First-principles data

Task: estimate the r2SCAN meta-GGA result for boron trapped by the titanium vacancy in tetragonal titanium trialuminide in I4/mmm (5 Al and 3 Ti around the B atom, Al of the host moved out of lattice position).
Answer: d_min(B-Al) 2.14 Å, d_min(B-Ti) 2.16 Å, off-centre distance of boron from the closest ideal aluminum site (vacated) 0.51 Å and shortest B–V_Ti distance 3.2 Å

Q: What does r2SCAN meta-GGA give for interstitial boron diffusion in hexagonal Ti2AlC in P63/mmc (at the highest saddle for diffusion within the (001) plane, B next to 3 Al and 2 Ti, host Al displaced off the lattice sites)?
A: The d_min(B-Al) is 2.10 Å, the d_min(B-Ti) is 2.40 Å, the off-centre distance of boron from the closest ideal aluminum site (vacated) is 0.91 Å and the site-to-site distance d for the B jump is 3.06 Å.

Q: What does r2SCAN meta-GGA give for boron trapped by the aluminum vacancy in cubic scandium trialuminide in Pm-3m (B adjacent to 4 Al and 4 Sc)?
A: The d_min(B-Al) is 2.38 Å, the d_min(B-Sc) is 2.87 Å and the off-centre distance of boron from the closest ideal aluminum site (vacated) is 0.69 Å.